{"formula": "bare (0001) surface of α-Al2O3", "case": "Cl atom (bonded to W; Cl-W 2.29 Å) of intact adsorbed WOCl4, surface concentration Γ = 0.73 nm⁻²", "xc": "r2SCAN ΔSCF on r2SCAN+rVV10 geometries", "remark": "not checked against measurements; partly dissociated, with a bond stretched by over 18%; at best metastable, as a reacted form is lower; a bond of the surface opens", "ΔBE_initial(Cl 2p3/2) vs. Cl bonded to W in WOCl4(g) [eV]": -0.50}
{"formula": "bare Ir(111)", "case": "Cl atom (bonded to Nb) of intact adsorbed NbCl5, coverage 0.98 per nm²", "xc": "r2SCAN ΔSCF on r2SCAN+rVV10 geometries", "remark": "not checked against measurements", "initial-state part of the Cl 2p3/2 shift (relative to Cl bonded to Nb in gaseous NbCl5, a mean over 5 such atoms, after adding the adsorbate-free surface's work function) [eV]": -0.66}
{"formula": "wurtzite (B4) ZnO with a bare (10-10) surface", "case": "Cl atom (bonded to Mo) of intact adsorbed MoO2Cl2, surface concentration Γ = 0.75 nm⁻²", "xc": "r2SCAN ΔSCF on r2SCAN+rVV10 geometries", "remark": "not checked against measurements; partly dissociated, with a bond stretched by over 18%; at best metastable, as a reacted form is lower", "ΔBE_initial(Cl 2p3/2) vs. Cl bonded to Mo in MoO2Cl2(g) [eV]": -0.92}